Formula & Space group & Method & Remark & Energy of mixing from CaPtPdGe2 and CaPtNiGe2 in the I-4m2 structure [meV/atom] \\
\hline
orthorhombic Ca3Pt3Ni2PdGe6 & #22 & DFT-HSE06 & doubtful: it includes the strain energy of another functional's geometry & -9.603 \\